ωB97M-V//ωB97X-D3(BJ) predicts that the gas-phase dissociation Ru(allyl)2(cod)⁺ → Ru(allyl)2⁺ + cod (cod: 1,5-cyclooctadiene) (remark: not checked against measurements) has a fragmentation energy at 0 K of 2.00 eV.